DFT results

With HSE06, we obtain for a (100) film of BaTiNiAs2 (about 12 Å thick, with Zr for the outermost Ti) (remark: doubtful) a calculated electronic band gap of 0.55 eV.
With HSE06, we obtain for Ni₂PtFe₂Mn in P4mm, no. 99 (remark: not the ground state) a calculated electronic band gap of 0.00 eV.